[HSE06 on r²SCAN geometries] amorphous-phase InGaZnO4, O atom (bonded to 2 Ga and 1 Zn; to 3 Ga and 1 Zn without the defect; 2.66 Å from the defect) at an O vacancy holding one H (charge -1; as H on metal; the missing O was bonded to 1 In, 2 Ga and 1 Zn; nearest metals Zn at 1.9 Å, Ga at 1.9 Å, In at 2.5 Å, Ga at 2.9 Å and Ga at 3.1 Å) (remark: such values missed their lab check; a learned potential made the glass; it may ionize in a larger cell; metals trap two of the electrons, and in HSE06 such forms are almost never as stable as charge +1; includes a lasting rearrangement of the glass): quadrupole coupling C_Q of ¹⁷O = 4.38 MHz
[optB86b-vdW on r²SCAN geometries] ditantalum carbide (Ta2C) in P-3m1, hafnium atom occupying a tantalum lattice site (remark: not checked against measurements): solution energy (against bulk Hf and bulk Ta) = -0.01 eV
[r²SCAN on HSE06 geometries] magnesium monoxide (MgO), scandium–scandium complex (Sc_Mg–Sc_Mg), charge 0, spin 1, about D2h symmetry, nucleus: Sc with 6 O at 2.17 to 2.25 Å, part of the defect and with the most spin, mean of 2 alike (remark: not checked against measurements; the sign means little, as η is near 1): quadrupole coupling eQVzz/h of ⁴⁵Sc = 4.55 MHz
[HSE06-D3(BJ)] AlN(10-10) passivated with one OH group on every outermost Al and one H atom on every outermost N, band of the O-H stretch of OH bonded to Al (one mode per cell) at the reacting site after the step O-H* + HfCl4 → O-HfCl3* + HCl, cell covering 0.9 square nanometres (remark: the product may have lower forms): mean length of the stretching bonds = 0.957 Å
[r²SCAN+rVV10 on r²SCAN geometries] Ta_i in a-SiN:H ([H] = 20 at.%), total charge +1, EF halfway between the band edges, sample mean over cells with the metal at each cell's lowest-energy site (remark: not checked against measurements; the glass is a bond-switching model; the glass settled further in some cells): solution energy (against bulk Ta) = 1.57 eV, solution energy (against a free Ta atom) = -6.74 eV
[r2SCAN meta-GGA] niobium(IV) carbide (NbC) in Fm-3m, (1 1 1) face, step-cut slab, t = 15.5 Å, 2D cell parameters 6.34 Å, 6.34 Å and 60°, on one side, Nb at 1.12 Å inward of the atom nearest the vacuum (remark: r2SCAN probably overstates the clean faces' magnetism; may depend on the slab's thickness): Bader charge = 1.36 e, shortest Nb-C distance = 2.072 Å
[rev-vdW-DF2] CoCl2 adsorbate on the CoSi(100) slab with mixed Co–Si termination and a pre-existing adlayer of 6.8 CH3 units per nm², 1.17 nm² of surface per periodic cell (remark: the layer rearranges into a higher form than its reference, and a lower one may exist): shortest bond from adsorbate Co to surface Si = 2.20 Å, shortest bond from adsorbate Co to surface Co = 2.44 Å, shortest bond from adsorbate Cl to surface Co = 2.28 Å, longest Co-Cl bond length within the adsorbate = 2.22 Å
[HSE06 on r²SCAN+rVV10 geometries] non-polar orthorhombic (Pbcn) HfO2 with Mg on 3.12% of the cation sites, compensating vacancies on 1.56% of the O sites and uncompensated vacancies on 1.56% of the O sites, cell and ions relaxed to zero stress, single Hf31MgO62 SQS cell (remark: not checked against measurements): highest filled level relative to the polar Pca21 phase's (aligned at the anions) = -0.16 eV, lowest empty level relative to the polar Pca21 phase's (aligned at the anions) = -0.28 eV
[HSE06 hybrid DFT] Sc-V co-doped m-HfO2 (P21/c), 9.38 cat% Sc and 9.38 cat% V, cell and ions relaxed to zero stress, single Hf26Sc3V3O64 SQS cell (remark: not checked against measurements): mean optical permittivity = 4.47
[PBEsol on HSE06 geometries] carbon (C) in Fd-3m, silicon–carbon complex (Si_C–C_i), charge +1, spin 1/2, about Cs symmetry, nucleus: Si with 4 C at 1.74 to 1.78 Å, part of the defect, 2.33 Å from the atom with the most spin: net spin on the atom (in its Voronoi cell) = 0.036 electrons
[RPBE ΔSCF on r²SCAN+rVV10 geometries] pristine cobalt (0001) substrate, surface Co atom (bonded to 9 Co, and to O of the adsorbate; 0.1 Å above the adsorbate-free surface's top heavy atom; one of 2 alike) beside intact adsorbed tBuCOOH, coverage 1.19 × 10¹⁴ cm⁻² (remark: its lab check passed, but had no case like this; about the mean of a spin-split line): core-level Co 2p3/2 binding-energy shift (relative to the substrate's own line) = -0.24 eV
[r²SCAN on HSE06 geometries] monoclinic zirconium oxide in P2_1/c, gold atom occupying a zirconium lattice site, charge +2, spin 1/2, about C1 symmetry, nucleus: O with 1 Au at 2.04 Å and 3 Zr at 2.19 to 2.42 Å, 2.71 Å from the atom with the most spin: quadrupole coupling eQVzz/h of ¹⁷O = -8.04 MHz, net spin on the atom (in its Voronoi cell) = 0.027 electrons
[ωB97M-V/SMD//B3LYP-D4] aqueous-phase hydrolysis of the Si-O linkage by water in the Si(OH)3-OSi(OSiH3)3 cluster representing SiO2, model with 3 extra explicit waters, reacting associatively in pure water (remark: this method missed its lab check; the change with temperature is unreliable): Gibbs energy barrier at 80 °C (largest rise from the reactants or any minimum reached first) = 88.8 kJ/mol, log10 of the Eyring rate per bond in s⁻¹ (80 °C, in pure water) = -0.3, Gibbs energy barrier at 160 °C (largest rise from the reactants or any minimum reached first) = 105.9 kJ/mol, log10 of the Eyring rate per bond in s⁻¹ (160 °C, in pure water) = 0.2
[optB88-vdW//rev-vdW-DF2] cyclo[CH2CH2CH2CH2CH2] adsorbed on Si-terminated Mo5Si3(110) (remark: the same calculation in rev-vdW-DF2 missed its lab check): adsorption energy (negative if bound) = -0.55 eV, formation energy (against CH4(g) and H2(g)) = 2.92 eV
[rev-vdW-DF2] F transfer to the surface (TiF2* → TiF* + F*) on the Al-terminated Al3Ti(110) slab with a preadsorbed C layer of 10.7 atoms nm⁻², 1.4 nm² of surface per periodic cell (remark: this method missed its lab check on clean surfaces' barriers; the layer has a lower arrangement that the search missed; the saddle has no imaginary mode on a rigid slab; the surface itself rearranges; counts from the reactant's rearranged layer; the top may be too high, as its layer is in a higher form than the reactant's; may include a further rebuilding of the surface; the saddle is mainly another motion than the bond's breaking): energy of the transition state less that on the clean surface, both relative to the gas = -2.80 eV
[RPBE on r²SCAN+rVV10 geometries] metal-ferroelectric-metal stack of (001)-oriented P4mm PbTiO3 and Rh(001) electrodes at zero bias, 16 cation planes, lower termination TiO2, upper termination PbO, face-centered cubic Rh epitaxially strained to the film, no intermixing, single domain (remark: not checked against measurements): energy difference between the polarities (polarized up minus down) = -2.05 J/m²
[rev-vdW-DF2] hydroxylated α-Al2O3(0001), with 15.3 bridging OH per nm², band of the umbrella of CH3 bonded to Si (2 modes per cell) at the reacting site after the step O-H* + O-SiMe2(NMe2)* → (O)2SiMe2* + HNMe2 (earlier: SiMe2(NMe2)2 binds at O-H and loses NMe2 as HNMe2), 1.4 nm² cell (remark: such values missed their lab check in r2SCAN+rVV10; the product may have lower forms): harmonic wavenumber (intensity-weighted mean) = 1230 cm-1
[r2SCAN meta-GGA] interstitial H in a stack of monoclinic HfO2(010) between Mo(110) electrodes, 3.5 Å from the electrode's outer plane at interface 1, in the monoclinic HfO2, 9.4×10¹³ per cm² (remark: one site in one model; the defect moves or rebonds away from this site; only its sign was checked against measurements): shift of the electron barrier (positive if the effective work function rises) = -0.08 eV
[rev-vdW-DF2] 5-atom titanium nucleus on the clean GaN(10-10) surface, lowest-energy structure found, unreacted with the surface (remark: the same calculation in r2SCAN+rVV10 missed its lab check; rests on an intact structure that is metastable against reacting with the surface): energy per atom relative to the bulk metal = 0.61 eV, binding energy per atom against free atoms (positive if bound) = 4.78 eV
[CCSD(T) with measured sublimation enthalpies] the reaction MoCp2Cl2(g) + 10/3 N2O(g) → Mo(s) + 4/3 CpH(g) + 10/3 CO(g) + 10/3 N2(g) + 2 HCl(g): reaction enthalpy at 298 K = -7.03 eV
[r²SCAN molecular dynamics] Si(110) with an on-top H monolayer (one per top Si) plus an additional 4.8 HF per nm², recoil ejection of H from the surface, single recoil event of 4.338 eV, H knocked outward at 0° to the surface normal, starting 0.05 Å below the highest atom, 1 H-Si bond to the substrate, 1.25 nm² supercell at 0 K: force pulling the H back (at 1.93 fs) = 2.58 eV/Å, force pulling the H back (at 4.21 fs) = 2.77 eV/Å, force pulling the H back (at 7.24 fs) = 1.42 eV/Å, force pulling the H back (at 11.22 fs) = 0.70 eV/Å, force pulling the H back (at 17.9 fs) = 0.24 eV/Å
[r2SCAN meta-GGA] V_As–H complex near the Al2O3/cation-terminated In0.5Ga0.5As(001) interface, In0.5Ga0.5As side, 2.0 Å from interface 1, i.e. the upper (001) face of In0.5Ga0.5As with cation termination meeting Al2O3 (remark: one site in one model; shallow levels aren't counted; includes a wider rearrangement of the stack): stable charge across the gap of In0.5Ga0.5As = 0.00 e
[r2SCAN meta-GGA] Re in P63/mmc, free-standing 0.56 nm diameter [10-10] nanowire, 8 atoms per repeat (remark: not checked against measurements): excess energy over the bulk crystal (0 K) = 2.291 eV/atom, excess energy per nominal surface area (0 K) = 3.50 J/m²
[r2SCAN meta-GGA] a-InGaZnO (In:Ga:Zn = 1:4:1), Ga atom (bonded to 4 O; 3.91 Å from the defect) at interstitial H (charge -1; as a hydroxyl; nearest metals In at 2.4 Å, Ga at 2.5 Å, Ga at 2.7 Å, In at 2.8 Å and In at 2.8 Å) (remark: not checked against measurements; a learned potential made the glass; metals trap two of the electrons, and in HSE06 such forms are almost never as stable as charge +1; includes a lasting rearrangement of the glass; without the cell's charged background, about 0.2 eV higher per unit of positive charge; with the core hole its sign may differ): initial-state Ga 1s binding-energy shift (relative to its element's mean in the defect-free film) = -0.02 eV, initial-state Ga 1s binding-energy shift (relative to the same atom without the defect) = -0.01 eV
[binary-encounter-Bethe (BEB) theory on Hartree-Fock orbitals with an ωB97M-V threshold] gaseous SH(NEtMe), name: (ethylmethylamido)hydridosulfur (remark: not checked against measurements): total electron-impact ionization cross section at 10 eV = 0.180 Å²
[r2SCAN meta-GGA] AlP (space group F-43m) doped with 7.6×10²⁰ cm⁻³ Te occupying 3.12% of the P sublattice, neutral dopants on a regular lattice, r2SCAN cell of the dopant-free crystal (remark: not checked against measurements): mean linear lattice strain if the cell were freed = 0.292 %, linear lattice strain per dopant density = 3.83 Å³, calculated change in the band gap from the dopants' lattice strain alone = 0.016 eV
[ωB97M-V/C-PCM//B3LYP-D4] the aqueous cleavage of the V-O bond of VO(OH)2-OVO(OH)2 (a cluster model of V2O5) by H2O2 (keeping its O-O bond), 3 further explicit waters, etchant at 1 mol/L, a path on which the metal first binds the new group (remark: this method missed its lab check; includes the metal's uptake of water; the metal may hold too few waters; forms with a further bridge, which can be much lower, were left out): Gibbs energy of the first transition state relative to the separated reactants (V-O forms, 25 °C) = 51.4 kJ/mol, Gibbs energy of the second intermediate relative to the separated reactants (with the bond whole and a new group other than water on the metal, 25 °C) = 23.3 kJ/mol, Gibbs energy of the third transition state relative to the separated reactants (H transfer, 25 °C) = 33.5 kJ/mol
[DD-r²SCAN] zinc monoxide (ZnO), gold atom occupying a zinc lattice site, total spin moment of 0 μB in the +1 charge state and 1 μB in the 0 charge state: transition level above valence band (+1/0) = 1.33 eV, transition level below conduction band (+1/0) = 2.02 eV
[PW6B95-D3(BJ)//ωB97X-D3(BJ)] post-reaction complex for the gas-phase silyl transfer InF3 + SiH2Cl2 → In(SiHCl2)F2 + HF, S = 0 (remark: not checked against measurements): enthalpy at 298 K relative to the separated reactants = -65.3 kJ/mol
[LAK on r²SCAN geometries] ZnO (P63mc) with Hf on 6.25% of the Zn sites (2.6×10²¹ cm⁻³), periodic array of neutral dopants, at the undoped r2SCAN lattice, site symmetry 3m, no spin-orbit coupling (remark: the same calculation in HSE06 missed its lab check; another form is close in energy, and other methods may prefer it; the Fermi level is uncertain): Fermi level above the valence band edge = 3.505 eV, rise of the absorption edge = 2.386 eV
[rev-vdW-DF2] Si0.5Ge0.5(100), with OH on each dimer's Si and H on its Ge, on alternate sides of the row, band of the Si-O stretch of OH bonded to Si (mixed with the bend of OH bonded to Si; motion of the slab's own bonds; one mode per cell) at the reacting site after the step O-H* + Hf(NMe2)4 → O-Hf(NMe2)3* + HNMe2, cell covering 1.2 square nanometres (remark: one random arrangement of the alloy; the product may have lower forms): harmonic wavenumber = 769 cm-1
[optB88-vdW//rev-vdW-DF2] NiCl2 adsorbed on Si-terminated NiSi2(111) precovered with 7.8 H per nm², 1.15 nm² of surface per periodic cell (remark: the same calculation in rev-vdW-DF2 missed its lab check on clean surfaces; the layer rearranges into a higher form than its reference, and a lower one may exist; it may split as it lands): adsorption energy (negative if bound) = -2.44 eV, change in adsorption energy from the clean surface (positive if weaker) = 0.74 eV